| crystal | space group | case | method | result |
|---|---|---|---|---|
| Cs2Na2Mg4SbAs3 | I4mm | -2.4% biaxial strain in the (001) plane | DFT (PBEsol) | E_strain 6.374 meV atom⁻¹; mean in-plane stress σ∥ (positive = tensile) -1.485 GPa |
| tetragonal ScSnTe | P4/nmm, No. 129 | +1% biaxial strain in the (001) plane | hybrid DFT (HSE06) | calculated bandgap energy 0.00 eV |